Calculated properties

Compound & Symmetry & Case & expt. & Theory & Result \\
\hline
awaruite (Ni$_3$Fe) & - & - & ordered moment 3.1 μB (single crystal, for Fe, 300 K, atomically ordered, neutron scattering) & DFT-r2SCAN & DOS within ~0.2 eV of E$_F$ 0.596 states/eV per atom; spin polarization ratio near the Fermi energy -57.71 %; max. atomic spin moment m$_s$ 3.141 μ_B \\
intermetallic CoFe & - & (010) thin film, ~10 Å slab cut parallel to {110} of the cubic parent structure, with Ti occupying the outermost Fe sites & - & DFT-PBE & DOS within ~0.2 eV of E$_F$ 0.981 states/eV per atom; spin polarization ratio near the Fermi energy -33.18 %; max. atomic spin moment m$_s$ 2.677 μ_B \\
Hf$_3$Ge$_2$ (hafnium germanide) & P4/mbm & - & - & DFT-r2SCAN & DOS within ~0.2 eV of E$_F$ 0.598 states/eV per atom \\
Cu$_2$TeSe(11$\bar{2}$0) slab & P$\bar{6}$m2 & 10.1 Å slab & - & r2SCAN+SOC & DOS within ~0.2 eV of E$_F$ 0.549 states/eV per atom \\